Computed values

Measurements on ZrO2 (tetragonal, P42/nmc) find a refractive index of 2.05 (film, visible region, approximate). Within HSE06+BSE, t-zirconia is found to have a refractive index at λ = 589 nm from the Bethe–Salpeter equation of 2.385.
As measured, SiC (P63mc) has a refractive index of 2.712 (4H). Within HSE06+BSE, 4H-silicon carbide (space group P63mc) is found to have a refractive index at λ = 589 nm from the Bethe–Salpeter equation of 2.724.
Within HSE06+BSE, post-perovskite calcium stannate is found to have a refractive index at λ = 589 nm from the Bethe–Salpeter equation of 2.031.
Experimentally, TiO2 (P42/mnm) has a refractive index of 2.9 (rutile, larger of the two principal indices). Within HSE06+BSE, rutile titanium dioxide (space group P42/mnm) is found to have a refractive index at λ = 589 nm from the Bethe–Salpeter equation of 2.738.
Within G0W0+BSE, BiYO3 (space group P3m1) (superlattice period 1 + 1) is found to have a refractive index at λ = 589 nm from the Bethe–Salpeter equation of 2.461.